First-principles data

ferroelectric orthorhombic hafnium dioxide, hafnium-site iridium (IrHf) | DD-RSH-CAM (remark: the carriers may be the host's own; a charge may not be stable) | highest stable charge: 3 e
rutile (titanium(IV) oxide), chlorine at an interstitial site (Cl_i) | HSE (remark: a lower state may be missing; the guest may have taken a host atom's site; this method missed its lab check) | highest stable charge: 1 e | lowest stable charge: -1 e
wurtzite gallium mononitride (P6_3mc), gallium-site germanium (GeGa) | r2SCAN with HSE06 band edges (remark: this method missed its lab check) | highest stable charge: 1 e | lowest stable charge: 0.00 e
magnesium aluminium oxide spinel, magnesium-site gallium (GaMg) | HSE (remark: a lower state may be missing; a further charge may be stable; this method missed its lab check) | highest stable charge: 1 e | lowest stable charge: -1 e